m-hafnia, Y–Lu complex (Y(Hf)–Lu(Hf)), charge -1, spin 1/2, about C1 symmetry, nucleus: Hf with 7 O at 2.04 to 2.26 Å, 3.91 Å from the atom with the most spin by DD-PBE0 on HSE06 geometries (remark: this charge is never the stable one; the isotropic part lacks core polarization) → ¹⁷⁷Hf Fermi contact hyperfine interaction -2.76 MHz, dipolar ¹⁷⁷Hf hyperfine coupling constant T (A∥ = a_iso + 2T) -0.05 MHz